At the DFT (r2SCAN) level, ThP2 (Pnma) shows a formation energy per atom of -1.05 eV per atom. At the DFT (r2SCAN) level, BaY2TiO6 (P21) shows a formation energy per atom of -3.55 eV per atom.